Simulation summary

compound; system; theory; remark; result
H3O⁺-mediated In–As bond hydrolysis in In(OH)2(H2O)–AsH2 (InAs cluster model) in aqueous solution; reactants plus 6 explicit H2O, etchant conc. 1 M, hydrolysis route; r²SCAN-D4/SMD//B3LYP-D4; "this method missed its lab check; the change with temperature is unreliable; the metal has fewer neighbors than in many solids, so may react far more easily than its film; the metal may hold too few waters; ωB97M-V's barriers on metals are below measured ones"; "log10 of the Eyring rate constant per bond (s⁻¹) at 80 °C and 1 M etchant 0.9; log10 of the Eyring rate constant per bond (s⁻¹) at 160 °C and 1 M etchant 3.1"
reaction in water of the H2PO4⁻ anion with the silicon nitride model compound Si(NHSiH3)2(NH2)-NH2 to break the Si–N bond; with 3 extra explicit water molecules and 1 M etchant, via an associative route; PBE0-D3(BJ)/SMD//B3LYP-D4; "this method missed its lab check; the change with temperature is unreliable; ωB97M-V's Si-N barriers are far below those from measured etch rates"; "log10 of the Eyring rate constant per bond (s⁻¹) at 80 °C and 1 M etchant 6.7; log10 of the Eyring rate constant per bond (s⁻¹) at 160 °C and 1 M etchant 6.0"
the aqueous cleavage of the Ga-O bond of Ga(OH)2(H2O)-OZn(OH)(H2O)2 (a cluster model of an oxide of In, Ga, Zn or Sn, such as IGZO or ITO) by HF; 3 further explicit waters, etchant at 1 mol/L, a path on which the metal first binds the new group; ωB97M-V/C-PCM//B3LYP-D4; "this method missed its lab check; the change with temperature is unreliable; the metal has fewer neighbors than in many solids, so may react far more easily than its film; the metal may hold too few waters; ωB97M-V's barriers on metals are below measured ones; forms with a further bridge, which can be much lower, were left out"; log10 of the Eyring rate constant per bond (s⁻¹) at 80 °C and 1 M etchant 7.4
the aqueous cleavage of the Si-O bond of Si(CH3)2-O in the ring Si(CH3)2O(SiH2O)3 (a cluster model of a low-k organosilicate) by HF2⁻; 3 further explicit waters, etchant at 1 mol/L, associative path; ωB97M-V/C-PCM//B3LYP-D4; "this method missed its lab check; the change with temperature is unreliable"; log10 of the Eyring rate constant per bond (s⁻¹) at 80 °C and 1 M etchant -0.5
the aqueous cleavage of the Zr-N bond of ZrF3-NH2 (a cluster model of the oxidised surface of a nitride of Zr) by HF; 3 further explicit waters, etchant at 1 mol/L, a path on which the metal first binds the new group; LC-ωPBE-D3(BJ)/SMD//B3LYP-D4; "this method missed its lab check; the change with temperature is unreliable; the metal has fewer neighbors than in many solids, so may react far more easily than its film; the metal may hold too few waters; ωB97M-V's barriers on metals are below measured ones"; log10 of the Eyring rate constant per bond (s⁻¹) at 80 °C and 1 M etchant 5.9
aqueous Ti-O scission with the HF/H3O⁺ pair as the etchant (Ti(OH)2F-OTi(OH)3 cluster for TiO2); pathway with the new ligand coordinating to the metal first, 3 additional explicit waters, preformed etchant complex at 1 mol/L; LC-ωPBE-D3(BJ)/SMD//B3LYP-D4; "this method missed its lab check; the change with temperature is unreliable; the metal has fewer neighbors than in many solids, so may react far more easily than its film; the metal may hold too few waters; ωB97M-V's barriers on metals are below measured ones; forms with a further bridge, which can be much lower, were left out"; common logarithm of the transition-state theory (TST) rate per bond per second with 1 molar pre-associated etchant at 80 °C 5.9
aqueous ZrF3-OZr(OH)3 + H2O2 reaction (Zr–O cleaved, etchant O–O bond preserved, ZrO2 cluster model); 3 additional explicit waters, etchant concentration 1 mol/L, via initial coordination of the entering group to the metal; ωB97M-V/C-PCM//B3LYP-D4; "this method missed its lab check; the change with temperature is unreliable; the metal has fewer neighbors than in many solids, so may react far more easily than its film; the metal may hold too few waters; ωB97M-V's barriers on metals are below measured ones; forms with a further bridge, which can be much lower, were left out"; log10 of the Eyring rate constant per bond (s⁻¹) at 80 °C and 1 M etchant 3.1
Ge-O bond breaking by F⁻(aq) in SiGe modeled as a GeH(SiH3)2-OH cluster; with 3 extra explicit water molecules and 1 M etchant, via an associative route; PBE0-D3(BJ)/SMD//B3LYP-D4; "this method missed its lab check; the change with temperature is unreliable; rough, as its top isn't a saddle"; log10 of the Eyring rate constant per bond (s⁻¹) at 80 °C and 1 M etchant -2.0
the aqueous cleavage of the Si-Br bond of Si(SiH3)3-Br (a cluster model of silicon after a halogen's etch) by HF2⁻; 2 further explicit waters, etchant at 1 mol/L, associative path; r²SCAN-D4/SMD//B3LYP-D4; "this method missed its lab check; the change with temperature is unreliable; rough, as its top isn't a saddle"; log10 of the Eyring rate constant per bond (s⁻¹) at 80 °C and 1 M etchant 7.2
H3PO4-assisted Si-N hydrolysis step in aqueous etching of SiCN (modeled by the Si(OH)3-N(CH3)2 cluster); with 3 extra explicit water molecules and 1 M etchant, via an associative route; ωB97M-V/C-PCM//B3LYP-D4; "this method missed its lab check; the change with temperature is unreliable; ωB97M-V's Si-N barriers are far below those from measured etch rates"; "log10 of the Eyring rate constant per bond (s⁻¹) at 80 °C and 1 M etchant 9.8; log10 of the Eyring rate constant per bond (s⁻¹) at 160 °C and 1 M etchant 9.7"
Ge-Si bond oxidation in an aqueous medium with H2O2 as the oxidizing agent (SiGe represented by a Ge(SiH3)(OH)2-SiH3 cluster); no extra waters treated explicitly, 1 molar etchant, oxidation in multiple steps; ωB97M-V/C-PCM//B3LYP-D4; "this method missed its lab check; the change with temperature is unreliable; ωB97M-V's barriers for Ge and SiGe are far above those from measured etch rates"; log10 of the Eyring rate constant per bond (s⁻¹) at 80 °C and 1 M etchant -5.1
the aqueous cleavage of the Nb-N bond of NbO(OH)2-NHNbO(OH)2 (a cluster model of the oxidised surface of a nitride of Nb) by HCl; 3 further explicit waters, etchant at 1 mol/L, its parts already together, a path on which the metal first binds the new group; ωB97M-V/C-PCM//B3LYP-D4; "this method missed its lab check; the change with temperature is unreliable; the metal has fewer neighbors than in many solids, so may react far more easily than its film; the metal may hold too few waters; ωB97M-V's barriers on metals are below measured ones; forms with a further bridge, which can be much lower, were left out"; common logarithm of the transition-state theory (TST) rate per bond per second with 1 molar pre-associated etchant at 80 °C 8.2
the aqueous cleavage of the Ga-O bond of Ga(OH)2(H2O)-OSn(OH)3 (a cluster model of an oxide of In, Ga, Zn or Sn, such as IGZO or ITO) by HF2⁻; 3 further explicit waters, etchant at 1 mol/L, a path on which the metal first binds the new group; ωB97M-V/C-PCM//B3LYP-D4; "this method missed its lab check; the change with temperature is unreliable; the metal has fewer neighbors than in many solids, so may react far more easily than its film; the metal may hold too few waters; ωB97M-V's barriers on metals are below measured ones; forms with a further bridge, which can be much lower, were left out"; log10 of the Eyring rate constant per bond (s⁻¹) at 80 °C and 1 M etchant 7.1
reaction in which OH⁻, accompanied by N(CH3)4⁺, splits the Si–N bond of the silicon nitride model fragment Si(NH2)2F-N(SiH3)2 in an aqueous medium; 3 additional explicit water molecules, 1 M preassociated etchant, associative pathway; PBE0-D3(BJ)/SMD//B3LYP-D4; "this method missed its lab check; the change with temperature is unreliable; ωB97M-V's Si-N barriers are far below those from measured etch rates"; common logarithm of the transition-state theory (TST) rate per bond per second with 1 molar pre-associated etchant at 80 °C 4.4
attack of F⁻(aq) that cleaves the Y–O linkage in Y(OH)2(H2O)–OSi(OH)3 (a molecular model of yttrium silicate); 3 additional explicit waters, etchant concentration 1 mol/L, via initial coordination of the entering group to the metal; r²SCAN-D4/SMD//B3LYP-D4; "this method missed its lab check; the change with temperature is unreliable; the metal has fewer neighbors than in many solids, so may react far more easily than its film; the metal may hold too few waters; ωB97M-V's barriers on metals are below measured ones; forms with a further bridge, which can be much lower, were left out"; log10 of the Eyring rate constant per bond (s⁻¹) at 80 °C and 1 M etchant 8.6
aqueous cleavage of the Si-Si bond of SiF3-SiH2PH2 (a cluster model of phosphorus-doped silicon) by water; +3 explicit H2O, pure H2O, associative; LC-ωPBE-D3(BJ)/SMD//B3LYP-D4; "this method missed its lab check; the change with temperature is unreliable"; "common logarithm of the transition-state theory (TST) rate per bond per second in pure water at 80 °C -3.7; common logarithm of the transition-state theory (TST) rate per bond per second in pure water at 160 °C -2.2"